r2SCAN meta-GGA predicts that tetragonal Zr2RhIn (P4/mmm) has an ε″ (interband, 3 eV) of 15 and an ε″ (interband, 5 eV) of 16.
r2SCAN meta-GGA predicts that cubic Zr4CoGa12 (Im-3m) has an ε″ (interband, 0.5 eV) of 94, an ε″ (interband, 0.75 eV) of 46, an ε″ (interband, 1 eV) of 51, an ε″ (interband, 1.25 eV) of 42, an ε″ (interband, 1.5 eV) of 27 and an ε″ (interband, 2 eV) of 19.
r2SCAN meta-GGA predicts that monoclinic Ca2Ag3Al2 (C2/m) has an ε″ (interband, 3 eV) of 5.7 and an ε″ (interband, 5 eV) of 4.5.
r2SCAN meta-GGA predicts that rhombohedral NaTl2Rh3O8 (R3m) has an ε″ (interband, 3 eV) of 5.9 and an ε″ (interband, 5 eV) of 4.4.
r2SCAN meta-GGA gives tetragonal ScMgIn6 (P4/mmm) an ε″ (interband, 3 eV) of 14 and an ε″ (interband, 5 eV) of 2.5.
r2SCAN meta-GGA predicts that rhombohedral In3Ga3Sn (R-3) has an ε″ (interband, 0.5 eV) of 220, an ε″ (interband, 0.75 eV) of 135, an ε″ (interband, 1 eV) of 95, an ε″ (interband, 1.25 eV) of 72, an ε″ (interband, 1.5 eV) of 53 and an ε″ (interband, 2 eV) of 24.
r2SCAN meta-GGA predicts that tetragonal Ti4Ir5Cu (P4/mmm) has an ε″ (interband, 3 eV) of 28 and an ε″ (interband, 5 eV) of 13.
r2SCAN meta-GGA gives orthorhombic Cu6Zn5 (Immm) an ε″ (interband, 3 eV) of 11 and an ε″ (interband, 5 eV) of 4.9.